DFT results

Ordered Si-for-N substitution (1 per 8 N sites) in N1 Ti1 (Fm3̄m, #225) (neutral Ti8N7Si cell of symmetry Fm-3m, in tension along [100], other stresses relaxed) was studied in DFT-r2SCAN, where its lateral strain in the [010] direction at 1% elongation equals -0.2 %, its lateral strain in the [010] direction at 2.5% elongation equals -0.4 %, its lateral strain in the [010] direction at 5% elongation equals -0.8 %, its lateral strain in the [010] direction at 7.5% elongation equals -1.2 %, its lateral strain in the [010] direction at 10% elongation equals -1.5 % and its lateral strain in the [010] direction at 12.5% elongation equals -1.9 %.